Simulation summary

At the PBEsol on HSE06 geometries level, the Zr–Zn complex (ZrIn–ZnIn) in bixbyite In₂O₃ (space group Ia-3) (charge +1, spin 1/2, on the In site with 6 O at a mean 2.19 Å and the In site with 6 O at a mean 2.19 Å, about C1 symmetry, nucleus: Zn with 5 O at 2.05 to 2.18 Å, part of the defect, 2.67 Å from the atom with the most spin) shows a C_Q(⁶⁷Zn) of -15.1 MHz and a Voronoi atomic spin population ρ of 0.015 electrons. According to HSE06 hybrid DFT, the N–N complex (NO–NO) in monoclinic Ga1 In1 O4 Zn1 (space group P2/m) (Ga and Zn ordered in rows, charge -1, spin 1/2, on the O site with 2 Ga and 2 Zn at a mean 2.03 Å and the O site with 2 Ga and 2 Zn at a mean 2.03 Å, about C1 symmetry, nucleus: Zn with 1 N at 1.98 Å and 3 O at 1.98 to 2.01 Å, 1.98 Å from the atom with the most spin) has a C_Q(⁶⁷Zn) of -13.4 MHz, a quadrupolar asymmetry parameter η_Q of 0.24, a Voronoi atomic spin population ρ of 0.004 electrons, a local s-channel spin population (PAW-sphere projection) of -0.006 electrons, an integrated p spin density inside the atomic PAW sphere of -0.005 electrons and a N_d↑ − N_d↓ in the atom's PAW sphere of 0.012 electrons. At the HSE06 hybrid DFT level, Ag on Zn's site next to F on O's site in wurtzite ZnO (space group P63mc) (charge +1, spin 1/2, about Cs symmetry, nucleus: Zn with 4 O at 1.95 to 1.99 Å, 3.06 Å from the atom with the most spin, mean of 2 alike) shows a C_Q(⁶⁷Zn) of -8.44 MHz, a quadrupolar asymmetry parameter η_Q of 0.65, a Voronoi atomic spin population ρ of 0.005 electrons, a local s-channel spin population (PAW-sphere projection) of -0.001 electrons and a N_d↑ − N_d↓ in the atom's PAW sphere of 0.006 electrons. According to r2SCAN on HSE06 geometries, the Zn–Mg complex (ZnAl–MgAl) in α-Al₂O₃ (charge +1, spin 3/2, about C1 symmetry, nucleus: Zn with 5 O at 1.90 to 2.07 Å, part of the defect, 5.62 Å from the atom with the most spin) has a C_Q(⁶⁷Zn) of -12.6 MHz and a Voronoi atomic spin population ρ of 0.176 electrons. At the HSE06 hybrid DFT level, Li on Al's site next to Zn on Al's site in wurtzite AlN (space group P63mc) (charge 0, spin 3/2, about Cs symmetry, nucleus: Zn with 4 N at 1.98 to 2.04 Å, part of the defect, 3.78 Å from the atom with the most spin) shows a C_Q(⁶⁷Zn) of 23.3 MHz, a quadrupolar asymmetry parameter η_Q of 0.19, a Voronoi atomic spin population ρ of 0.039 electrons, a local s-channel spin population (PAW-sphere projection) of -0.007 electrons, an integrated p spin density inside the atomic PAW sphere of 0.015 electrons and a N_d↑ − N_d↓ in the atom's PAW sphere of 0.036 electrons. According to r2SCAN on HSE06 geometries, a substitutional Zn impurity (ZnC) in cubic diamond (C) (charge -1, spin 1/2, about C3v symmetry, nucleus: Zn with 4 C at 1.78 to 1.85 Å, part of the defect, 1.85 Å from the atom with the most spin) has a C_Q(⁶⁷Zn) of 84.6 MHz and a Voronoi atomic spin population ρ of 0.135 electrons.